Computed values

Formula & Symmetry & Theory & Rms displacement at 298 K (Na, a) [Å] & Rms displacement at 298 K (Na, b) [Å] & Rms displacement at 298 K (Na, c) [Å] & Rms displacement at 298 K (Ba, a) [Å] & Rms displacement at 298 K (Ba, b) [Å] & Rms displacement at 298 K (Ba, c) [Å] \\
\hline
monoclinic Ba1 Na2 O6 Si2 & P2$_1$ & DFT (r2SCAN) & 0.137 & 0.109 & 0.118 & 0.103 & 0.099 & 0.088 \\